Computed values

- titanium tin tantalum sulfide (TiSnTaS6) (P3m1), +1% biaxial strain in the (0001) plane: DFT-LDA near-Fermi-level density of states (DOS, window half-width ≈ 0.2 eV) 0.300 states/eV per atom
- Sb2O3 (P-3m1), at 3 GPa: GGA-PBE lattice parameter a 3.797 Å, unit cell dimension c 5.666 Å, calculated density 6.844 g cm⁻³, average nearest-neighbor distance 2.268 Å, ⟨d⟩ from the Sb site to its 7 NNs 2.412 Å; vs observed: Sb2O3 (orthorhombic (valentinite), Pccn) at ambient pressure: density = 5.67 g/cm³ (298 K)
- potassium lutetium fluoride (KLuF4) (R-3m): PBE0@PBE theoretical energy gap 10.4 eV
- HfZrTi2Ge4Si4 (C2): GGA-PBEsol atomic volume 16 Å3/atom